formula & symmetry & case & method & remark & result \\
\hline
alpha-PbO2-type GeO$_2$ & - & gold-for-germanium substitution, site fraction 1/16 & DFT-PBEsol & - & substitution energy 6.63 eV \\
Mg4In5Ga & P4/mmm & Ge substituting for Ga, 1 in 4 & DFT-PBEsol & doubtful & substitution energy 0.17 eV \\
SrIn$_8$ & I4/mmm, no. 139 & neutral vacancy on the indium sublattice (next to 11 In and 1 Sr), supercell of 27 atoms, under indium-rich conditions & DFT-PBEsol & - & formation energy 0.41 eV \\
Sc3Ti3Zn7 & R3m & - & DFT (r2SCAN) & doubtful & formation energy -0.24 eV/atom \\